According to r2SCAN, BeHgGe2As4 (#121) has a lowest zone-centre optic mode frequency (negative when imaginary) of 52.32 1/cm.